Calculations on TaFeGe (P6$_{3}$mc) with PBEsol+DMFT yield a largest lasting moment of a d shell in the paramagnet of 0.736 μB and a largest instantaneous moment of a d shell of 1.845 μB.
Calculations on GeSi$_{5}$C$_{5}$Sn (Pm) with r²SCAN yield a lattice constant a of 5.803 Å, a lattice constant b of 3.259 Å and a lattice constant c of 8.035 Å.
Calculations on P substituting for N in LaVN2 (P31) (1 in 18) with r²SCAN+rVV10 yield a density of states within about 0.4 eV of the Fermi level of 0.594 states/eV per atom.
With r²SCAN-L, we obtain for a neutral Zn vacancy defect (Vac$_{Zn}$) (site 1 of 4) in Mg$_{3}$RuZn$_{8}$ (P3m1) (36-atom simulation cell) a density of states within about 0.4 eV of the Fermi level of 0.285 states/eV per atom.
Calculations on the Zr$_{2}$Pd$_{2}$Au(001) surface (Cmcm) (9.7 Å thick film) with PBEsol yield a surface energy of 1.61 J/m2.
With r²SCAN, we obtain for the Rh$_{2}$ZnIn$_{5}$(001) surface (P4$_{2}$/m) (10.7 Å thick film) a surface energy of 1.23 J/m2.
With HSE06, we obtain for Ga substituting for Sn in Zn2Sn2PSb3 (C2) (1 in 8) a theoretical widest gap near the Fermi level of 0.584 eV and a theoretical gap between filled and empty levels of 0.000 eV.
Calculations on a Mg-on-Li substitution (Mg$_{Li}$) (4-fold site) in ordered K$_{0.4}$Li$_{0.6}$I (C2/m) (1 out of 9) with r²SCAN yield a substitution energy of 2.53 eV.
With r²SCAN, we obtain for the LaRhP(110) surface (I4$_{1}$md) (5.8 Å thick film) a density of states within about 0.2 eV of the Fermi level of 0.579 states/eV per atom.
With HSE06, we obtain for neutral N at an interstitial site (N$_{i}$) in Sc$_{6}$ZnAl$_{5}$ (Cmmm) (36-atom simulation cell) a density of states within about 0.4 eV of the Fermi level of 0.327 states/eV per atom.
Calculations on a neutral Au vacancy defect (Vac$_{Au}$) (site 4 of 4) in Ba$_{2}$Au$_{5}$As$_{3}$ (P$\bar{4}$m2) (30-atom simulation cell) with HSEsol yield a density of states within about 0.4 eV of the Fermi level of 0.221 states/eV per atom.
Calculations on a Te-on-Br substitution (Te$_{Br}$) (2-fold site) in KBr$_{3}$ (R$\bar{3}$m) (1 out of 24) with AM05 (remark: doubtful: it includes the strain energy of another functional's geometry) yield a substitution energy of 1.07 eV.
Calculations on a neutral Sn vacancy in MgPtSn (F-43m) (24-atom cell) with optB86b-vdW (remark: doubtful) yield a density of states within about 0.4 eV of the Fermi level of 0.469 states/eV per atom.
Calculations on the Zr$_{3}$CP(100) surface (Cmcm) (3.4 Å thick film) with PBEsol yield a density of states within about 0.2 eV of the Fermi level of 1.095 states/eV per atom.
With PBEsol, we obtain for the Nb$_{2}$CrRuN$_{2}$(110) surface (P4mm) (4.3 Å thick film) a density of states within about 0.2 eV of the Fermi level of 0.720 states/eV per atom.
Calculations on the Ce$_{2}$N$_{2}$Se(11$\bar{2}$0) surface (P$\bar{3}$m1) (3.9 Å thick film) with PBEsol yield a theoretical smallest direct gap of 1.234 eV.